Computed values

r2SCAN molecular dynamics run on HCl-dosed clean amorphous HfO₂, 7.5 HCl/nm², recoil ejection of H2O from the surface, centre-of-mass kick of 0.671 eV on H₂O away from the surface along its normal, not covalently bonded, O lying 0.14 Å below the highest atom, 1.19 nm² cell, 0 K, single run (remark: may be off, as the trajectory didn't conserve energy well; a learned potential made the glass) finished: force on the H₂O group directed back towards the surface at 20.8 fs = 0.40 eV/Å, force on the H₂O group directed back towards the surface at 43.3 fs = 0.29 eV/Å, force on the H₂O group directed back towards the surface at 71.8 fs = 0.17 eV/Å, force on the H₂O group directed back towards the surface at 104.8 fs = 0.04 eV/Å